First-principles data

monoclinic MnNaCs2F6(100) slab [C2/m], Cs-terminated, with F and Cs beneath by r2SCAN+U => surface energy γ 0.30 J/m^2
monoclinic Rh2NiSe4(001) slab [C2/m], terminated by a half-occupied layer of Se, with a half-occupied layer of Ni, a half-occupied layer of Se and Rh beneath by r²SCAN => surface energy γ 0.67 J/m^2